DFT results

According to r2SCAN+rVV10, the band of the scissor of NH2 bonded to Hf (mixed with the scissor of NH2 bonded to Hf and Si; 3 modes per cell) at the reacting site before the step N-H* + N-Hf(NH2)3* → (N)2Hf(NH2)2* + NH3 (earlier: HfCl4 binds at N-H and loses Cl as HCl, then NH3 replaces the grafted group's Cl with NH2, releasing HCl (three times)) on (0001)-oriented β-Si<sub>3</sub>N<sub>4</sub> with 6.0 NH<sub>2</sub> and 6.0 NH surface species per nm² (cell covering 1.5 square nanometres) has a share of the assigned vibration in the band of 59 %.
According to r2SCAN+rVV10, the band of the bend of OH bonded to Si (mixed with the Si-O stretch of OH bonded to Si; motion of the slab's own bonds; the lower in wavenumber of 2 such; one mode per cell) at the reacting site before the step Hf-O-H* + SiMe3(NMe2) → Hf-O-SiMe3* + HNMe2 (earlier: HfCl4 binds at O-H and loses Cl as HCl, then H2O replaces the grafted group's Cl with OH, releasing HCl (three times)) on α-cristobalite SiO<sub>2</sub>(101) with a single-silanol density of 4.9 nm⁻² (cell covering 1.6 square nanometres) has a share of the assigned vibration in the band of 67 %.